Computed values

Calculations on Bi2InS4 in No. 166 with r²SCAN+rVV10 yield a ΔEf of -0.4 eV atom⁻¹.
With r²SCAN, from the Fermi surface, we obtain for Mg3Cu4Al2 in No. 12 an average plasma frequency of 4.80 eV.
With r²SCAN+rVV10, we obtain for MgAu2 in No. 62 an unscreened plasma frequency along a of 6.73 eV, a Drude plasma frequency for E ∥ b of 7.17 eV, an ωp,c of 6.90 eV and a free-carrier plasma frequency along the direction where it is highest of 7.17 eV.
With Boltzmann equation in r²SCAN, we obtain for Zn3MoN4 in Pmn21 a Wigner coherence term as a fraction of the total lattice thermal conductivity at 300 K (r2SCAN, Boltzmann transport) of 1.00 %, a ratio of largest to smallest principal lattice thermal conductivity at 300 K from the phonon Boltzmann equation at the r²SCAN level of 1.22, a r2SCAN BTE phonon thermal conductivity κph in the direction of poorest heat conduction at 300 K of 28.82 W/(m K), a mean relative phonon linewidth at 300 K (BTE, r2SCAN) of 1.10 %, a direction-averaged lattice contribution to the thermal conductivity at 300 K from Boltzmann transport theory at the r2SCAN level of 31.43 W/(m K) and an average lattice thermal conductivity at 300 K for a grain size of 20 nm (r2SCAN) of 5.49 W/(m K).
Calculations on HfSBr in No. 160 with r²SCAN+rVV10 yield a bulk modulus B0 of 43 GPa.
With r²SCAN+rVV10 with independent particles and HSE06's gap, where absorption reaches 1 per μm, we obtain for MnInAlS4 in No. 160 (remark: by direct transitions alone, 0.77 eV above the indirect gap) an absorption onset (α = 1 μm⁻¹) of 2.56 eV.
Calculations on InAsSe(001) in No. 62 with r²SCAN+rVV10 yield an ionization potential (IP) of 5.9 eV.
With r²SCAN, we obtain for RbGeB3O7 in No. 33 a ΔEf of -2.4 eV atom⁻¹.
With r²SCAN, we obtain for a (210) slab of BaH(OH) in No. 129 a specific surface energy of 0.4 J m⁻².
With r²SCAN+rVV10, we obtain for HgCd3Te4 in No. 121 a largest principal value of the r2SCAN BTE lattice thermal conductivity tensor at 300 K of 1.24 W/(m K).
With AMSET without the carriers' screening of phonons (r²SCAN's bands fitted to HSE06's, with spin-orbit coupling), we obtain for Mg2Ga2Te2S3 in P-3m1 a hole mobility at 600 K (AMSET) of 30 cm2/V·s, a (S²σ)_max for hole doping (AMSET, T = 600 K) of 5.3 μW/(cm K²), an AMSET thermopower at 600 K for 10¹⁹ cm⁻³ hole doping of 303 μV/K, a figure of merit zT at 600 K and optimal hole doping, using an assumed value of κl of 0.28, an AMSET hole mobility along the second-best axis at 600 K of 44 cm2/V·s and an inverse hole lifetime due to polar phonons in the impurity-free crystal at 600 K of 153.7 per ps.
Calculations on Hf2ZrC2 in No. 12 with r²SCAN, intrinsic part, bands filled at 300 K yield a spin Hall conductivity σSH from the r2SCAN meta-GGA of -163 ħ/e S/cm and a collinear spin Hall conductivity from r2SCAN with spins parallel to the spin current of 159 ħ/e S/cm.